DFT results

When NiFe (P4/nmm, No. 129) is calculated with WC, the net moment is 1.54 μB per atom. Experiment gives Fe0.5Ni0.5 (alloy, Fm-3m) a saturation moment per atom of 1.56 μB (single crystal, 300 K, disordered, volume magnetization).

When silicon (Si) is calculated with DFT-PBE, the bulk modulus is 89 GPa. Experiment gives Si (Fd-3m) a bulk modulus of 98 GPa (diamond).

When CsRbTeI6 (F-43m, No. 216) (+3% [001] uniaxial strain) is calculated with DFT-PBEsol (remark: doubtful), the hole mass (harmonic mean over directions) is 0.727 m_e.

We ran DFT-PBEsol on ordered PbHf0.5Ti0.5O3 (Pmm2, No. 25) (-1% biaxial strain parallel to (001)) and found that its calculated band gap is 2.31 eV.

We ran RPBE on Sr2HfRuO6 (I4/m) and found that its lowest optical phonon at the zone centre (negative if imaginary) is -41.25 cm⁻¹.

When Heusler Ni2CuSb is calculated with DFT-PBE, the energy of formation is -0.08 eV per atom.

We ran CHGNet 0.3.0 (machine-learned potential) on ordered Mg0.5Zn0.5Te (P3m1, No. 156) (+4.5% equibiaxial strain in (11-20), other strain components zero) and found that its energy relative to the unstrained cell is 31.98 meV/atom and its mean in-plane stress, positive in tension is 3.227 GPa.

When PtSSe (P-3m1) (P-3m1 order with 25% unlike pairs) is calculated with DFT (LDA), the calculated band gap is 0.00 eV.